C9H12ClN in P-1 by r²SCAN+rVV10 => energy separation ΔE to the next valence band 0.00 eV
TiNbSe4 in C2/m by r²SCAN+rVV10 => volume 22.0 Å^3/atom
Sc5Rh6Sn in Immm by r2SCAN meta-GGA => total DOS at the Fermi energy calculated with SOC 0.43 per eV per atom
Sr5Zn4In in P4/mmm by r2SCAN meta-GGA => formation energy -0.24 eV/atom
LiUCl5 in C2/c by HSE06 hybrid DFT => max. abs. magnetic moment per U atom (within atomic spheres) 1.87 μB
K3V5S10 in P1 by r2SCAN meta-GGA => volume 21.7 Å^3/atom
AgBi3O4Cl2 in Amm2 by r2SCAN meta-GGA => silver 4d occupation number per atom 9.9, centre of gravity of the occupied Ag 4d states with respect to the top of the valence band -1.33 eV, bismuth 6s occupation number per atom 1.7, centre of gravity of the occupied Bi 6s states with respect to the top of the valence band -8.58 eV, bismuth 6p occupation number per atom 1.4, centre of gravity of the occupied Bi 6p states with respect to the top of the valence band -3.64 eV
C18H11BrCl2N2O in P-1 by r²SCAN+rVV10 => energy separation ΔE to the next valence band 0.22 eV
ZnSiTeO6 in P-31c by r2SCAN meta-GGA => electron effective mass 0.37 mₑ
Ag3SiSe4 in Pmn21 by r²SCAN+rVV10 => Fermi-level DOS projected onto Ag 4d orbitals (per eV per Ag atom) 0.33, Fermi-level DOS projected onto Si 3p orbitals (per eV per Si atom) 0.037, Fermi-level DOS projected onto Se 4p orbitals (per eV per Se atom) 0.84
silicon in Imma by r2SCAN meta-GGA => energy separation ΔE to the next valence band 0.00 eV
Ba4LaCrTi4O15 in Cmmm by r²SCAN+U => Vzz(La) 4.01 ×10²¹ V/m², η of the EFG at La 0.07, magnitude of the La quadrupole coupling constant 20.0 MHz, highest nuclear quadrupole resonance frequency of lanthanum 4.27 MHz, Vzz(Cr) -1.43 ×10²¹ V/m², η of the EFG at Cr 0.89
Sr2Pb2CuFeO6 in Pnc2 by r²SCAN+U => hull distance 5 meV atom⁻¹, calculated density 7.17 g/cm^3, formation energy E_f calculated with spin–orbit coupling (SOC) -1.903 eV/atom
CsAsSe2 in Pbca by r²SCAN+rVV10 => average Bader charge of Cs 0.80 e, average Bader charge of As 0.46 e, average Bader charge of Se -0.63 e
BaCu2Ge in Pmmn by r2SCAN meta-GGA => ρλ along the worst axis 75.1 ×10⁻¹⁶ Ω m²
SrLa3Au2 in Pmc21 by r2SCAN meta-GGA => ρλ along the worst axis 33.4 ×10⁻¹⁶ Ω m²
K4MnF6 in R-3c by r²SCAN+U => θCW -0.26 K
HfZrTa2Sn2 in I4mm, 119Sn Mössbauer parameters by r2SCAN meta-GGA => site-averaged isomer shift δIS (CaSnO3 or SnO2 reference) 1.59 mm/s
RhPd14Cu in Amm2 by r2SCAN meta-GGA => density of states at the Fermi level 1.10 per eV per atom
K3MgMn2Cl9 in P-3m1 by r²SCAN+U+rVV10 => in-plane electron effective mass m*ab 3.6 mₑ, electron effective mass me* along the c direction 6.9 mₑ
Sr3LaNb3O12 in R3 by r2SCAN meta-GGA => B/G 2.05, longitudinal acoustic velocity 6.09 km/s, transverse sound velocity 3.31 km/s, mean sound velocity vm 3.70 km/s, Debye temperature θD 464 K, amorphous limit of the lattice thermal conductivity 1.3 W/m-K
TlAuCl3 in C2/m by r²SCAN+rVV10 => energy separation ΔE to the next valence band 0.35 eV
Ba4La2RuSbO12 in C2/m by r2SCAN meta-GGA => average Bader volume of Ba 23.7 Å3, average Bader volume of La 17.4 Å3, average Bader volume of Ru 9.8 Å3, average Bader volume of Sb 8.9 Å3, average Bader volume of O 14.2 Å3
HfGeBr6 in C2/m by r²SCAN+rVV10 => hole DOS effective mass 0.82 mₑ, Nv at 300 K 1.9e+19 cm^-3, energy separation ΔE to the next valence band 0.82 eV